{"compound": "P-4m2 Si3Ge doped with 1.5×10²¹ cm⁻³ C (4.17% of the Si sites)", "system": "ordered alloy, periodic array of neutral dopants, site beside 4 Si, at the undoped r2SCAN lattice, site symmetry -42m, no spin-orbit coupling", "method": "TASK on r2SCAN geometries", "remark": "the same calculation in HSE06 missed its lab check; another form is close in energy, and other methods may prefer it", "calculated ΔEg on doping (host-like band edges) [eV]": -0.044}
{"compound": "gaseous Si(OMe)4⁺", "system": "doublet, cation of: tetramethoxysilane", "method": "ωB97X-D3(BJ)", "shortest center-to-ligand Si-O distance [Å]": 1.583, "longest Si–O distance from the central atom to a ligand [Å]": 1.667, "O-Si-O bond angle (min.) [deg]": 88, "maximum O-Si-O angle [deg]": 120}
{"compound": "amorphous InGaZnO4 bearing 6.9 OH groups per square nanometer", "system": "surface In atom (bonded to 4 O, and to Cl of the adsorbate; 1.4 Å below the adsorbate-free surface's top heavy atom) beside intact adsorbed Si2Cl6, at a coverage of 0.86/nm²", "method": "PBEsol ΔSCF on r2SCAN+rVV10 geometries", "remark": "its lab check passed, but had no case like this; one small patch, and a learned potential made the glass; the surface is metastable, as it has a lower form; its calibration, in a metal, may not carry over; at best metastable, as a reacted form is lower; a bond of the surface opens", "indium 3d5/2 ionisation energy referred to the adsorbate-free surface's vacuum level after calibration against a single measured line [eV]": 449.86}
{"compound": "a shorted capacitor of tetragonal (P4mm) PbZr0.5Ti0.5O3 (001) between SrO-ended SrMoO3(001) electrodes", "system": "17 cation planes thick, ending in (Zr,Ti)O2, ordered alloy, cubic perovskite SrMoO3 strained to fit the film, abrupt single-domain model", "method": "HSE06 band edges on the r2SCAN+rVV10 line-up", "remark": "this method missed its lab check; carriers spilled into the film in r2SCAN+rVV10, so barriers and fields reflect a pinned band edge, not the interface", "n-type Schottky barrier with polarisation pointing away from the interface [eV]": 1.60, "n-type Schottky barrier with polarisation pointing towards the interface [eV]": -0.25, "hole barrier Φh at the interface with negative bound polarization charge [eV]": 1.97, "p-type SBH (polarization into the interface) [eV]": 3.82}
{"compound": "the reaction Hf(NH)Cl4* → HfCl4* + NH* on Hf/N-terminated HfN(100)", "method": "RPBE//rev-vdW-DF2", "remark": "this method puts whole depositions too far uphill; the program warned about an electronic state", "surface reaction energy ΔE, each adsorbate in its own cell [eV]": 1.08}
{"compound": "gas-phase ion-pair formation e⁻ + GeMeCl → GeMe⁺ + Cl⁻ + e⁻", "method": "r2SCAN-D4//ωB97X-D3(BJ)", "remark": "not checked against measurements", "Eth (thermochemical, 0 K) [eV]": 7.74}
{"compound": "I⁻ production by DEA to gas-phase SbH2I with SbH2 as the neutral fragment", "method": "ωB97M-V//ωB97X-D3(BJ)", "remark": "not checked against measurements", "Eth (thermochemical, 0 K) [eV]": -0.93}
{"compound": "a-In–Ga–Zn–O with cation ratio In:Ga:Zn = 3:1:2", "system": "O atom (bonded to 2 In and 2 Zn; to 3 In and 1 Zn without the defect; 2.55 Å from the defect) at interstitial H (charge -1; as H on metal; nearest metals In at 1.8 Å, In at 2.1 Å, Zn at 2.6 Å, Ga at 3.1 Å and In at 3.2 Å)", "method": "LAK on r2SCAN geometries", "remark": "such values missed their lab check; a learned potential made the glass; usually not the lowest form at this charge", "nuclear quadrupole coupling constant C_Q of ¹⁷O [MHz]": -3.27}